Formula  Space group  Case  Method  Remark  Result
TbIr3B2  P6/mmm  conduction-band electrons  r2SCAN + spin-orbit coupling  The undoped crystal's own electrons and holes change the coefficient by 10 μV/K or more up to 10²¹ per cm³ at 300 K, up to 10²¹ at 600 K and up to 10²¹ at 900 K, and the second set's often at heavier doping and lower temperature too. Those values hang on the overlap, and on giving electrons and holes the same relaxation time. r2SCAN can close a real gap. In the DFT code and without spin-orbit coupling, HSE06 gives these bands no gap  Seebeck coefficient (1e+18 cm⁻³ doping, 600 K) -21 μV/K; Seebeck coefficient (1e+19 cm⁻³ doping, 600 K) -21 μV/K; Seebeck coefficient (1e+20 cm⁻³ doping, 600 K) -21 μV/K; Seebeck coefficient (1e+21 cm⁻³ doping, 600 K) -21 μV/K
orthorhombic potassium cadmium fluoride  Pnma  holes  r2SCAN + spin-orbit coupling  -  Seebeck coefficient (1e+18 cm⁻³ doping, 600 K) 774 μV/K; Seebeck coefficient (1e+19 cm⁻³ doping, 600 K) 575 μV/K; Seebeck coefficient (1e+20 cm⁻³ doping, 600 K) 377 μV/K; Seebeck coefficient (1e+21 cm⁻³ doping, 600 K) 179 μV/K
Ni3Ti-type HfPd3  -  holes  HSE06 + spin-orbit coupling  -  Seebeck coefficient (1e+18 cm⁻³ doping, 600 K) 3 μV/K; Seebeck coefficient (1e+19 cm⁻³ doping, 600 K) 3 μV/K; Seebeck coefficient (1e+20 cm⁻³ doping, 600 K) 3 μV/K; Seebeck coefficient (1e+21 cm⁻³ doping, 600 K) 3 μV/K
rock-salt gallium nitride  Fm-3m  conduction-band electrons  r2SCAN + spin-orbit coupling  The undoped crystal's own electrons and holes change the coefficient by 10 μV/K or more up to 10¹⁸ per cm³ at 900 K, and the second set's often at heavier doping and lower temperature too. Those values hang on the gap, and on giving electrons and holes the same relaxation time. r2SCAN usually makes a gap too narrow. HSE06 gives these bands a gap of 1.90 eV  Seebeck coefficient (1e+18 cm⁻³ doping, 600 K) -503 μV/K; Seebeck coefficient (1e+19 cm⁻³ doping, 600 K) -308 μV/K; Seebeck coefficient (1e+20 cm⁻³ doping, 600 K) -131 μV/K
CdBeSe2  Cm  holes  HSE06 + spin-orbit coupling  -  Seebeck coefficient (1e+18 cm⁻³ doping, 600 K) 564 μV/K; Seebeck coefficient (1e+19 cm⁻³ doping, 600 K) 368 μV/K; Seebeck coefficient (1e+20 cm⁻³ doping, 600 K) 189 μV/K; Seebeck coefficient (1e+21 cm⁻³ doping, 600 K) 68 μV/K
Cs2PdAs2  Cmcm  conduction-band electrons  r2SCAN + spin-orbit coupling  The undoped crystal's own electrons and holes change the coefficient by 10 μV/K or more up to 10¹⁹ per cm³ at 900 K, and the second set's often at heavier doping and lower temperature too. Those values hang on the gap, and on giving electrons and holes the same relaxation time. r2SCAN usually makes a gap too narrow. HSE06 gives these bands a gap of 1.40 eV  Seebeck coefficient (1e+18 cm⁻³ doping, 600 K) -685 μV/K; Seebeck coefficient (1e+19 cm⁻³ doping, 600 K) -488 μV/K; Seebeck coefficient (1e+20 cm⁻³ doping, 600 K) -292 μV/K; Seebeck coefficient (1e+21 cm⁻³ doping, 600 K) -111 μV/K
Ca2TeO5  C2/c  holes  HSE06 + spin-orbit coupling  -  Seebeck coefficient (1e+18 cm⁻³ doping, 600 K) 700 μV/K; Seebeck coefficient (1e+19 cm⁻³ doping, 600 K) 502 μV/K; Seebeck coefficient (1e+20 cm⁻³ doping, 600 K) 307 μV/K; Seebeck coefficient (1e+21 cm⁻³ doping, 600 K) 138 μV/K
Y6UO12  R-3  holes  r2SCAN + spin-orbit coupling  The holes are so heavy that they may hop rather than move in bands, which the calculation assumes  Seebeck coefficient (1e+18 cm⁻³ doping, 600 K) 818 μV/K; Seebeck coefficient (1e+19 cm⁻³ doping, 600 K) 620 μV/K; Seebeck coefficient (1e+20 cm⁻³ doping, 600 K) 421 μV/K; Seebeck coefficient (1e+21 cm⁻³ doping, 600 K) 223 μV/K